Simulation summary

compound, case, functional, remark, result
"interstitial O near the SiO2/Si0.75Ge0.25(001) interface, with Si0.75Ge0.25 strained to match Si", "1.7-Å depth in Si0.75Ge0.25 relative to interface 1, 3 Si first neighbours at q = +2 versus 2 at q = 0", TASK, one site in one model; one charge is only metastable; its rebonding leaves an atom further out short of a bond; the same calculation in HSE06 missed its lab check, transition level above valence band of Si0.75Ge0.25 (+2/+1) -0.32 eV; transition level above valence band of Si0.75Ge0.25 (+1/0) -1.86 eV
"As_Si associated with H near the HfO2/SiO2/Si0.75Ge0.25(001) interface, Si0.75Ge0.25 strained to Si", "3.1 Å into Si0.75Ge0.25 from interface 1 (top (001) face of Si0.75Ge0.25, in contact with SiO2)", HISS, one site in one model; a metastable level in HSE06; the passivant doesn't stay bonded at the defect; the same calculation in HSE06 missed its lab check, transition level above valence band of Si0.75Ge0.25 (+2/+1) 0.16 eV
S on Si's site near the interface of pseudomorphic Si0.75Ge0.25 on Si(001), "z = 3.3 Å into Si0.75Ge0.25, with z = 0 at interface 1", r2SCAN meta-GGA, one site in one model; one charge is only metastable; the same calculation in HSE06 missed its lab check, transition level above valence band of Si0.75Ge0.25 (+2/+1) -0.02 eV